{"compound": "β-Si3N4", "space_group": "P63/m", "system": "O on N's site next to a vacancy of N, on the N site with 3 Si neighbours at a mean 1.73 Å and the N site with 3 Si neighbours at a mean 1.74 Å, net spin 0 μB at charge -2 and 1 μB at charge -3", "method": "HSE06", "mass-weighted displacement ΔQ between the charge states (-2/-3) [amu^½ Å]": 2.44, "largest displacement of an atom between the charge states (-2/-3) [Å]": 0.28}
{"compound": "monoclinic hafnia", "system": "Cuᵢ–Sc_Hf, net magnetization 0 μB (q = 0), 1 μB (q = -1), metastable geometry for q = 0", "method": "DD-r2SCAN", "remark": "one charge is never the lowest (negative U)", "mass-weighted displacement ΔQ between the charge states (0/-1) [amu^½ Å]": 3.11, "largest displacement of an atom between the charge states (0/-1) [Å]": 0.19}